Computed values

Cu₃RhAl₄ intermetallic (Im3̄m) by DFT (r2SCAN) (remark: doubtful: the cell and its end members may not have kept one structure) -> energy of mixing from RhAl and CuAl in the Pm-3m structure -54.77 meV/atom